Computed values

r2SCAN meta-GGA predicts that triclinic Ni$_{4}$RhGa in P$\bar{1}$ has a saturation magnetization of 0.40 T and a spin polarisation P(E$_{F}$) of -54 %.
r²SCAN+U+rVV10 gives monoclinic RbCoFeCl$_{6}$ in C2 a saturation magnetization of 0.38 T.
r²SCAN+rVV10 gives triclinic C$_{8}$H$_{20}$Cu$_{3}$N$_{2}$O$_{14}$P$_{4}$ in P$\bar{1}$ a saturation magnetization of 0.025 T.
r2SCAN meta-GGA predicts that orthorhombic V$_{12}$FeGe$_{3}$ in Pmmm has a saturation magnetization of 0.040 T and a spin polarisation P(E$_{F}$) of -9 %.
r²SCAN+rVV10 predicts that monoclinic Ba$_{6}$Bi$_{2}$NSe in P2$_{1}$/c has a saturation magnetization of 0.027 T and a spin polarisation P(E$_{F}$) of 77 %.
r2SCAN meta-GGA gives monoclinic Eu$_{2}$YbSbO$_{6}$ in P2$_{1}$/c a saturation magnetization of 1.10 T.
r2SCAN meta-GGA gives Eu3V2O8 in C2 a saturation magnetization of 1.38 T.
r2SCAN meta-GGA predicts that monoclinic Sr$_{8}$Sn$_{2}$Ge in C2/m has a saturation magnetization of 0.10 T and a spin polarisation P(E$_{F}$) of 70 %.
r²SCAN+rVV10 gives monoclinic Rb$_{2}$Np$_{2}$ZrS$_{6}$ in C2/m a saturation magnetization of 0.29 T.
r2SCAN meta-GGA predicts that monoclinic Ca$_{2}$Ag$_{2}$F$_{7}$ in C2/m has a saturation magnetization of 0.057 T.
r²SCAN+rVV10 gives Sr3Rh4Bi4 in I-43m a saturation magnetization of 0.081 T and a spin polarisation P(E$_{F}$) of 80 %.
r²SCAN+rVV10 gives triclinic C$_{22}$H$_{16}$Cl$_{2}$CuN$_{8}$O$_{8}$ in P$\bar{1}$ a saturation magnetization of 0.020 T.
r2SCAN meta-GGA predicts that monoclinic Co$_{4}$AsP$_{3}$ in Pm has a saturation magnetization of 0.15 T and a spin polarisation P(E$_{F}$) of 50 %.
r2SCAN meta-GGA gives Pu3AsO3 in R-3 a saturation magnetization of 1.26 T and a spin polarisation P(E$_{F}$) of 100 %.
r2SCAN meta-GGA predicts that monoclinic Ni$_{5}$Pd$_{7}$ in C2/m has a saturation magnetization of 0.49 T and a spin polarisation P(E$_{F}$) of -67 %.
r2SCAN meta-GGA predicts that monoclinic FeCo$_{6}$Ge$_{3}$ in P2$_{1}$/m has a saturation magnetization of 1.16 T and a spin polarisation P(E$_{F}$) of -12 %.
r2SCAN meta-GGA predicts that hexagonal Mo$_{2}$Co$_{3}$Ir$_{3}$ in P$\bar{6}$m2 has a saturation magnetization of 0.40 T and a spin polarisation P(E$_{F}$) of 4 %.
r²SCAN+U gives rhombohedral TlBe$_{2}$NpCl$_{8}$ in R$\bar{3}$ a saturation magnetization of 0.15 T.
r2SCAN meta-GGA predicts that orthorhombic LaCoSb$_{3}$ in Pbcm has a saturation magnetization of 0.060 T and a spin polarisation P(E$_{F}$) of 9 %.
r2SCAN meta-GGA predicts that tetragonal CeGa$_{2}$Al$_{2}$ in I4/mmm has a saturation magnetization of 0.14 T and a spin polarisation P(E$_{F}$) of 6 %.
r2SCAN meta-GGA predicts that tetragonal Sc$_{3}$MnRh$_{4}$ in P4/mmm has a saturation magnetization of 0.42 T and a spin polarisation P(E$_{F}$) of 13 %.
r2SCAN meta-GGA gives tetragonal RhPt$_{2}$Au in P4mm a saturation magnetization of 0.35 T and a spin polarisation P(E$_{F}$) of -9 %.
r2SCAN meta-GGA gives cubic Rb$_{2}$NaCaF$_{6}$ in Fm$\bar{3}$m a saturation magnetization of 0.067 T and a spin polarisation P(E$_{F}$) of -100 %.
r2SCAN meta-GGA gives orthorhombic AcCuPu$_{2}$N$_{4}$ in Cmcm a saturation magnetization of 0.78 T and a spin polarisation P(E$_{F}$) of 100 %.